ordered AlSe$_{0.5}$S$_{0.5}$ in P$\bar{6}$m2 | HSE06@PBE | theoretical band gap E$_g$: 1.9 eV
ordered K$_{0.5}$Li$_{0.5}$Ta$_{0.5}$Nb$_{0.5}$S$_3$ in R3 | LDA | theoretical band gap E$_g$: 0.5 eV
ordered Ga$_{0.2}$Al$_{0.8}$P in Cm, -1% biaxial strain in the (001) plane | PBE+D3(BJ) | theoretical band gap E$_g$: 1.5 eV
HfSnO$_3$ in R$\bar{3}$ | LDA | theoretical band gap E$_g$: 2.2 eV